Computed values

Task: estimate the DFT-r2SCAN result for a dilute Hf solute in V3GaC [Cmcm].
Answer: heat of solution of Hf on V's site -0.01 eV, heat of solution of Hf on V's site at saturation 0.76 eV and change of volume by one atom of Hf on V's site 7.4 Å³